DFT results

According to r2SCAN+D3(BJ), RePtS2Se2 in Pm has a density of states within about 0.2 eV of the Fermi level of 0.528 states/eV per atom.
At the GLLB-SC level, In$_3$Se$_2$S in P3m1 (P = 3 GPa) shows a calculated band gap of 1.27 eV.